Crystal; System; Method; Remark; log10 of the rate constant from the adsorbed state in s⁻¹ at 250 °C
amorphous SiO2 with 4.1 OH per nm²; "reaction O-[C8H11O2Si]* + HfCl4 → O-HfCl3* + [C8H11O2Si]Cl at a full inhibitor layer of trimethoxy(phenyl)silane (bound by SiPh(OMe)3 + H* → SiC8H11O2* + CH4O; 2.1 per nm²), less one molecule per cell,, 1.45 nm² cell, gas at 10 Pa"; transition-state theory on ωB97M-V//r2SCAN+rVV10; "not checked against measurements; one patch of a glass that a learned potential made; the reference layer relaxed to a lower form; the slab has a lower form; with estimated vibrations"; -9.9